Computed values

compound & system & theory & remark & result \\
\hline
protonolysis reaction SnCl4(g) + HBr(g) → SnBrCl3(g) + HCl(g) & - & transition-state theory with Eckart tunneling on CCSD(T)//ωB97X-D3(BJ) & the same calculation in ωB97M-V missed its lab check on rates; its basis overbinds saddles with such heavy atoms, so the barrier is probably too low & log10 of the high-pressure-limit rate constant (cm³ molecule⁻¹ s⁻¹) at 100 °C -23.6; log10 of the high-pressure-limit rate constant (cm³ molecule⁻¹ s⁻¹) at 200 °C -21.3; log10 of the high-pressure-limit rate constant (cm³ molecule⁻¹ s⁻¹) at 300 °C -19.8; log10 of the high-pressure-limit rate constant (cm³ molecule⁻¹ s⁻¹) at 400 °C -18.7 \\
near-surface F out-diffusion in tetragonal WSi2(112) (Si-terminated) & 4.8 fluorine adatoms per square nanometer (4 per cell), all left on the surface but the most weakly bound, which reaches its best buried site no deeper than 2.15 Å from its best site 2.15 to 4.3 Å down & RPBE on rescaled rev-vdW-DF2 geometries & not checked against measurements; metastable, as a structure with a displaced host atom lies lower & ZPE-uncorrected overall barrier 0.95 eV \\